Simulation summary

Task: estimate the WC result for a Rh(001) slab (t_film = 5.7 Å).
Answer: average DOS within approximately ±0.2 eV of the Fermi level 1.587 states/eV per atom

Q: What does DFT (LDA) give for a WC-type TaN(11-20) slab (t_film = 4.4 Å)?
A: The average DOS within approximately ±0.2 eV of the Fermi level is 0.961 states/eV per atom.

Task: estimate the LDA (VWN) result for IrCuAl2 (P4/mmm).
Answer: average DOS within approximately ±0.2 eV of the Fermi level 0.266 states/eV per atom and ⟨vF⟩ 7.264 10⁵ m/s

Q: What does DFT-r2SCAN give for a LaNi₂SnSi(100) slab (I4mm, no. 107) (t_film = 4.3 Å)?
A: The average DOS within approximately ±0.2 eV of the Fermi level is 0.609 states/eV per atom.

Task: estimate the DFT-PBE result for a WMoSi₄(100) slab (C2/m, no. 12) (t_film = 8.1 Å).
Answer: average DOS within approximately ±0.2 eV of the Fermi level 0.527 states/eV per atom

Task: estimate the DFT-PBE result for a Pd₂PtCo₃O₆(100) slab (C2/m, no. 12) (t_film = 14.7 Å).
Answer: average DOS within approximately ±0.2 eV of the Fermi level 0.403 states/eV per atom

Q: What does rev-vdW-DF2 give for NbWS2Se2 (Cm)?
A: The average DOS within approximately ±0.2 eV of the Fermi level is 0.499 states/eV per atom.

Q: What does vdW-DF-cx give for a rutile-type IrO₂(100) slab (t_film = 11.2 Å)?
A: The average DOS within approximately ±0.2 eV of the Fermi level is 0.797 states/eV per atom.

Q: What does DFT-r2SCAN give for the (100) surface of CoNiAl2 (Pmma) (8.1 Å film)?
A: The average DOS within approximately ±0.2 eV of the Fermi level is 0.459 states/eV per atom.

Task: estimate the DFT-PBE result for a two-dimensional crystal of Pt₃Se₄Te₂ (P3m1, no. 156) (1-layer-thick film) (remark: doubtful).
Answer: average DOS within approximately ±0.2 eV of the Fermi level 0.227 states/eV per atom

Task: estimate the DFT (LDA) result for CsCl-type MgRh (remark: doubtful).
Answer: average DOS within approximately ±0.2 eV of the Fermi level 0.668 states/eV per atom

Task: estimate the AM05 result for a SiC(100) slab (Ama2, no. 40) (t_film = 7.2 Å).
Answer: average DOS within approximately ±0.2 eV of the Fermi level 0.196 states/eV per atom

Task: estimate the DFT-PBE result for a NaIn(110) slab (Pm-3m, no. 221) (t_film = 8.0 Å).
Answer: average DOS within approximately ±0.2 eV of the Fermi level 0.679 states/eV per atom

Task: estimate the DFT-PBEsol result for a TaNbRu₂(100) slab (P2/m, no. 10) (t_film = 9.0 Å).
Answer: average DOS within approximately ±0.2 eV of the Fermi level 0.594 states/eV per atom

Task: estimate the DFT-r2SCAN result for the (10-10) surface of Hf2TiC3 (P-3m1) (11.1 Å film).
Answer: average DOS within approximately ±0.2 eV of the Fermi level 0.420 states/eV per atom

Q: What does optB86b-vdW give for Nb2W (Fmmm)?
A: The average DOS within approximately ±0.2 eV of the Fermi level is 0.885 states/eV per atom and the ⟨vF⟩ is 5.785 10⁵ m/s.

Task: estimate the DFT-PBEsol result for a FeNiB₂(010) slab (Pmn2₁, no. 31) (t_film = 15.3 Å).
Answer: average DOS within approximately ±0.2 eV of the Fermi level 0.594 states/eV per atom

Q: What does DFT-PBE give for AuCu3-type ScIn₃ (remark: doubtful)?
A: The average DOS within approximately ±0.2 eV of the Fermi level is 0.512 states/eV per atom and the ⟨vF⟩ is 5.760 10⁵ m/s.

Task: estimate the DFT-PBEsol result for the (001) surface of Ti2NbN3 (I4/mmm) (12.8 Å film).
Answer: average DOS within approximately ±0.2 eV of the Fermi level 0.464 states/eV per atom

Task: estimate the DFT-PBEsol result for a TaW₃(010) slab (Cmmm, no. 65) (t_film = 6.8 Å).
Answer: average DOS within approximately ±0.2 eV of the Fermi level 0.861 states/eV per atom

Q: What does vdW-DF-C09 give for the (110) surface of MoGeSi (I4mm) (11.5 Å film)?
A: The average DOS within approximately ±0.2 eV of the Fermi level is 0.529 states/eV per atom.

Q: What does DFT-PBEsol give for an AlB2-type HfB₂(11-20) slab (t_film = 9.4 Å)?
A: The average DOS within approximately ±0.2 eV of the Fermi level is 0.473 states/eV per atom.

Task: estimate the DFT-PBEsol result for a fluorite-type NiSi₂(110) slab (t_film = 3.8 Å) (remark: doubtful).
Answer: average DOS within approximately ±0.2 eV of the Fermi level 0.284 states/eV per atom

Q: What does DFT (LDA) give for Nb₂CN (P4/mmm, no. 123)?
A: The average DOS within approximately ±0.2 eV of the Fermi level is 0.415 states/eV per atom and the ⟨vF⟩ is 8.315 10⁵ m/s.

Task: estimate the r2SCAN+rVV10 result for a SnCSi₆(11-20) slab (R3m, no. 160) (t_film = 11.2 Å).
Answer: average DOS within approximately ±0.2 eV of the Fermi level 0.230 states/eV per atom

Task: estimate the DFT (LDA) result for a HfTiN₂(11-20) slab (P-6m2, no. 187) (t_film = 4.5 Å).
Answer: average DOS within approximately ±0.2 eV of the Fermi level 0.667 states/eV per atom

Task: estimate the PBE+D3(BJ) result for a two-dimensional crystal of NbCoTe₂ (P2₁/c, no. 14) (1-layer-thick film).
Answer: average DOS within approximately ±0.2 eV of the Fermi level 0.818 states/eV per atom

Q: What does DFT-PBEsol give for a PtNi₂(001) slab (P2/m, no. 10) (t_film = 6.3 Å)?
A: The average DOS within approximately ±0.2 eV of the Fermi level is 1.717 states/eV per atom, the spin polarization near EF is -73.18 % and the maximum spin magnetic moment on a single atom is 0.853 μB.

Task: estimate the PBE+SOC result for the (100) surface of NbSiAs (P4/nmm) (7.0 Å film).
Answer: average DOS within approximately ±0.2 eV of the Fermi level 0.597 states/eV per atom

Q: What does DFT-PBE give for the (11-20) surface of AuAsTe2 (P3m1) (9.4 Å film) (remark: doubtful)?
A: The average DOS within approximately ±0.2 eV of the Fermi level is 0.131 states/eV per atom.

Task: estimate the DFT-PBEsol result for the (010) surface of ZrGa2 (Cmmm) (13.0 Å film).
Answer: average DOS within approximately ±0.2 eV of the Fermi level 0.353 states/eV per atom

Task: estimate the DFT-PBE result for the (100) surface of güggenite (MgCu₂O₃) (t_film = 4.1 Å).
Answer: average DOS within approximately ±0.2 eV of the Fermi level 0.433 states/eV per atom and spin polarization near EF 15.54 %